| formula | system | functional | remark | result |
|---|---|---|---|---|
| indium gallium oxide (amorphous, 2 In per 1 Ga) | In atom (bonded to 6 O; 3.60 Å from the defect) at an O vacancy with one H 4.3 Å away (charge -1; as H on metal; the missing O was bonded to 2 In and 1 Ga; the metals nearest to the vacant site are In at 1.8 Å, In at 2.0 Å, In at 2.2 Å, In at 2.3 Å and In at 3.8 Å) | DFT-r2SCAN | such values missed their lab check, which had only other elements; a learned potential made the glass; it may ionize in a larger cell; metals trap two of the electrons, and in HSE06 such forms are almost never as stable as charge +1 | ¹¹⁵In quadrupolar coupling constant C_Q -44 MHz; quadrupolar asymmetry parameter η_Q 0.15 |
| monoclinic zirconium oxide | Cl_{O}–Ga_{Zr} pair, charge-state-specific ground-state geometry | DFT-HSE06 | not checked against measurements | transition level (2−/0) above E_v 5.04 eV; pressure coefficient of ε(0/-2) − E_V 3 meV/GPa; pressure derivative of the (0/-2) level depth below the conduction-band minimum -6 meV/GPa |
| reaction Ru(PhEt)(chd)* + O* → Ru(cyclo[C(CH2CH2)CHCHCHCHCH])(chd)* + OH* on Ru(10-15) precovered with 5.9 O per nm² | 1.69 nm² cell, PhEt: ethylbenzene, chd: 1,3-cyclohexadiene | rev-vdW-DF2 | this method missed its lab check on clean surfaces' barriers; the barrier may be far too high, as the path may not begin at the reactant's lowest pose; the layer rearranges into a higher form than its reference, and a lower one may exist; the search may have missed a lower arrangement of the layer; the clean surface was searched harder than the layer; the clean surface's cell may differ in width | ΔΔE_TS (covered − clean, each vs. gas phase) 3.69 eV |
| initially bare amorphous HfO2, then modified (O replaced by 2 F: 2.5 per nm²) | recoil ejection of HfF from the surface, kick along the outward normal to the group HfF as a whole, which has 2 Hf-O and 2 Hf-F bonds to the surface and whose Hf lies 1.83 Å below the highest atom, 1.19 nm² cell at 0 K | r2SCAN molecular dynamics | not checked against measurements; it probably comes clear as an ion, and the cost of making it neutral is counted; a learned potential made the glass | outward E_kin of HfF₃O after escape (estimate for 17.18 eV recoil) 1.04 eV |